Computed values

compound & space group & system & functional & remark & result \\
\hline
Ruddlesden-Popper-type Ba$_{5}$Sn$_{4}$O$_{13}$ & - & I4/mmm, zero stress, ideal RP cell axes, a ≤ b & r2SCAN+rVV10 & not checked against measurements & mean metal–anion–metal bridging angle between octahedra 179.4 deg \\
Ru & #194 & atomic boron adsorbed on the (0001) surface, unreconstructed, with the A step (close-packed, with a square microfacet), on the vicinal (01-19) surface with terraces 10.5 Å wide on average, between A and B steps in turn, one B per 8.1 Å of step, with B in the terrace's middle, in an fcc hollow, bonded to 3 Ru of the terrace & DFT (PBEsol) & - & Δz above the unrelaxed top layer of the terrace 1.21 Å; shortest B-Ru interatomic distance 2.02 Å \\
*H$_{2}$O + *F → *HF + *OH on Pt(111) & - & - & optB88-vdW//rev-vdW-DF2 & not checked against measurements & reaction energy relative to isolated adsorbed species, without coadsorbate interactions 0.13 eV \\
aqueous-phase reaction of HF, aided by H3O⁺, with the silicon nitride model compound Si(NH2)3-NHSi(OH)3 to break the Si–N bond & - & 3 extra explicit H2O, [preassociated etchant] = 1 M, associative mechanism & ωB97M-V/SMD//B3LYP-D4 & this method missed its lab check & relative Gibbs energy of intermediate 3 (adduct, 25 °C, separated reactants = 0) -100.1 kJ mol⁻¹; ΔG (separated reactants → TS5, H transfer, T = 25 °C) -119.1 kJ mol⁻¹; ΔG(INT5, adduct) at 25 °C relative to separated reactants -148.3 kJ mol⁻¹; G(Int6, adduct) − G(separated reactants) at 25 °C -129.1 kJ mol⁻¹; Gibbs free energy of TS7 relative to separated reactants (Si–N cleavage, 25 °C) -105.7 kJ mol⁻¹ \\
2H-AlN & - & S–vacancy complex (S$_\text{N}$–V$_\text{N}$), charge +1, spin 1/2, about C1 symmetry, nucleus: Al with 4 N at 1.88 to 1.89 Å, 6.02 Å from the atom with the most spin & HSE06 hybrid DFT & the isotropic part lacks core polarization & isotropic component of the aluminum-27 hyperfine interaction 14.6 MHz; ²⁷Al anisotropic hyperfine constant b (A∥ = a + 2b) 1.39 MHz \\
a parallel bilayer of H-WTe2 on SnS2 sliding from AbC AbA to AbC BcB stacking & - & sites lettered from the bottom, anions in capitals, strained to a common lattice & rev-vdW-DF2 & not checked against measurements; rough, as the gap is nearly or fully closed & Δ(V$_{vac}$,top − V$_{vac}$,bottom) 50.2 mV; switchable 2D polarization (half the absolute change in out-of-plane dipole moment per unit area) 0.222 pC/m \\
HfZrO4 & Pc & Al on Zr's site next to W on Hf's site, polar orthorhombic phase, Hf and Zr in alternate (001) planes, charge 0, spin 1/2, about C1 symmetry, nucleus: Al with 5 O at 1.81 to 2.06 Å, part of the defect, 3.86 Å from the atom with the most spin & r2SCAN on HSE06 geometries & - & ²⁷Al quadrupolar coupling constant 6.59 MHz; Voronoi atomic spin population ρ 0.000 electrons \\
amorphous mixed oxide of indium, gallium and zinc in the atomic proportions 2:1:3 & - & In atom (bonded to 5 O; 3.19 Å from the defect) at an O vacancy (charge +2; the missing O was bonded to 2 In and 1 Zn; nearest metals Zn at 2.3 Å, In at 2.3 Å, In at 2.8 Å, In at 3.1 Å and In at 3.2 Å) & r2SCAN meta-GGA & not checked against measurements; a learned potential made the glass; without the cell's charged background, about 0.2 eV higher per unit of positive charge; with the core hole its sign may differ & initial-state contribution to the In 1s binding energy shift from the average over In atoms in the defect-free film 0.42 eV; change in the atom's initial-state In 1s binding energy on introducing the defect 0.12 eV \\